Simulation summary

CuBe2GaTe4 in I-42m, temperature: 300 by r2SCAN → lattice thermal conductivity along the most conductive direction at 300 K (BTE, r2SCAN) 20.51 W/m·K, directionally averaged lattice thermal conductivity κ_l at 300 K for a monoisotopic composition (Peierls–Boltzmann equation, r2SCAN) 20.46 W/m·K, r2SCAN BTE 4ph share of heat-carrying phonon scattering at T = 300 K 10.7 %, cutoff MFP giving half of the total lattice thermal conductivity at 300 K by the BTE with the r2SCAN meta-GGA 156.7 nm, aa component of the lattice thermal conductivity tensor at 300 K (BTE with r2SCAN force constants) 20.51 W/m·K, lattice thermal conductivity along the b axis at 300 K (BTE, r2SCAN) 20.51 W/m·K
Sc3BeB5 in P-62m by r2SCAN+rVV10 → magnetic moment per atom 0.00 μB/atom
V2S5 in No. 43 by time-dependent LDA → position of the main maximum of −Im(1/ε) in TD-DFT 19.2 eV
Ba3SnTe4 in No. 25 by r2SCAN → magnetic moment per atom 0.00 μB/atom
K4CdGa12Sb6P4 in No. 217, temperature: 900, bands: hse06, carriers: electrons, doping: 19 by AMSET without the carriers' screening of phonons (r2SCAN's bands fitted to HSE06's, with spin-orbit coupling) → n-type carrier mobility at 900 K computed with AMSET 59 cm2/V·s, electron drift mobility along the second-best axis at T = 900 K from AMSET 59 cm2/V·s, ratio of POP to total scattering rate for electrons in the pristine crystal at T = 900 K 96 %, Fröhlich scattering rate for electrons in the pristine material at 900 K 69.5 per ps, AMSET carrier mobility at an n-type doping level of 10¹⁹ cm⁻³ and T = 900 K 51 cm2/V·s, σ (AMSET, n_e = 10¹⁹ cm⁻³, T = 900 K) 82 S/cm
Pb2ThZrO6 in No. 100, (100)-oriented surface by r2SCAN → surface energy γ 0.88 J m⁻²
Sc3Ti4Ge2N10 in No. 166 by phonons alone in r2SCAN, at 300 K → electronic mean free path ℓ at T = 300 K from r²SCAN, with any spin–orbit coupling correction included 4.6 nm, phonon contribution to the electrical resistivity at 300 K 41.05 micro-ohm cm
Hf3Cu4Si2 in No. 189, (21-31)-oriented surface by r2SCAN → surface energy γ 2.21 J m⁻²
HfBr2 in P63/mmc by HSE06+D3 → enthalpy of formation -1.33 eV/atom
orthorhombic GdScO3 by HSE06, on the structure from r2SCAN → high-frequency dielectric constant 4.20
Ti4Ge2N7 in No. 166 by r2SCAN+rVV10 → energy width ΔE of the transparent range above the lowest plasmon resonance 0.01 eV, width of the hyperbolic energy window 0.54 eV, chroma 17, L* 43, redness (a*) 8, CIELAB b* -15
LuReN2 in I-42d by r2SCAN → mass density 12.72 g/cm3, E_compound − E_competing phases 572 meV/atom, atomization energy per atom 5.86 eV/atom, electronic density of states at the Fermi level N(E_F) 0.49 per eV per atom
La4Si3 in No. 220, (100)-oriented surface by r2SCAN → electron work function 1.99 eV
trirutile MgTa2O6 by r2SCAN (remark: without LO-TO splitting) → top zone-centre optical mode 891 cm^-1
Fe8Co3Ni in No. 123, (112)-oriented surface by r2SCAN → surface energy γ 2.70 J m⁻²
TbB12 in No. 225 by r2SCAN, quasi-harmonic to first order → mean linear thermal expansion coefficient at 300 K from r2SCAN 4.0 ppm/°C, linear thermal expansivity α averaged from 300 K to 1000 K using the r2SCAN meta-GGA 6.5 ppm/°C, average Grüneisen parameter at 300 K (r2SCAN) 0.98, thermal pressure coefficient αK_T at 300 K calculated with r²SCAN 2.61 MPa/K; vs experimental value: linear thermal expansion coefficient = 3.2 10⁻⁶/K
monoclinic FeNbO4 in P2/c, (010) surface by r2SCAN+U → surface energy γ 0.86 J m⁻²
CsBaBiUO7 in No. 74, temperature: 900, bands: hse06, carriers: electrons, doping: 19 by AMSET without the carriers' screening of phonons (r2SCAN's bands fitted to HSE06's, with spin-orbit coupling) → n-type carrier mobility at 900 K computed with AMSET 1 cm2/V·s, electron drift mobility along the second-best axis at T = 900 K from AMSET 0.0 cm2/V·s, ratio of POP to total scattering rate for electrons in the pristine crystal at T = 900 K 95 %, Fröhlich scattering rate for electrons in the pristine material at 900 K 1261.9 per ps, AMSET carrier mobility at an n-type doping level of 10¹⁹ cm⁻³ and T = 900 K 1 cm2/V·s, σ (AMSET, n_e = 10¹⁹ cm⁻³, T = 900 K) 1 S/cm
Tl2SiF6 in No. 225, (111)-oriented surface by r2SCAN+rVV10 → surface energy γ 0.20 J m⁻²
Na7Ca2Pd in No. 63 by r2SCAN, for the best-conducting or the mean polarisation → ħω_p of the lowest plasmon (most conductive polarisation or polarisation average) 6.68 eV
Zr(CN2)2 in No. 60 by r2SCAN+rVV10 → incompressibility 45 GPa
Ba3Ti3H2O7 in No. 123 by r2SCAN (remark: the magnetic order is undecided) → highest magnetic moment on any atom 0.56 Bohr magnetons, magnetization 0.02 T, spin polarization ratio at the Fermi energy (absolute value) 23 %, energy of the lowest non-ferromagnetic order relative to the ferromagnetic state -3 meV per magnetic atom
Li2TiO2 in P63/mmc, start: r²SCAN by G0W0 from r2SCAN → lowest direct QP gap from one-shot GW starting from r2SCAN 1.81 eV, energy difference between the lowest direct and fundamental quasiparticle gaps (G₀W₀, r²SCAN starting point) 0.19 eV
Zn3Ni13O16 in P4/mmm by r2SCAN+U → magnetic moment per atom 0.00 μB/atom